First-principles data

At the TASK level, a substitutional silicon defect (Si_C) near the SiO2-on-SiC interface (4H polytype, (11-20) plane) (in 4H-SiC, 3.8 Å from interface 1, site coordinated by 4 Si) (remark: one site in one model; the same calculation in HSE06 missed its lab check) shows an effective correlation energy U_eff at charge state +1 of 0.39 eV.